Calculated properties

formula & space group & theory & remark & energy of mixing ΔE$_{mix}$ (reference states: Ga$_{3}$Al$_{2}$P$_{2}$As$_{3}$ and In$_{3}$Al$_{2}$P$_{2}$As$_{3}$, both in space group Cm) [meV per atom] \\
\hline
In2GaAl2P2As3 & Pm & PBE+D2 & doubtful: it includes the strain energy of another functional's geometry & -1.162 \\
ordered In$_{0.2}$Ga$_{0.4}$Al$_{0.4}$P$_{0.4}$As$_{0.6}$ & Pm & WC & doubtful: it includes the strain energy of another functional's geometry & -0.404 \\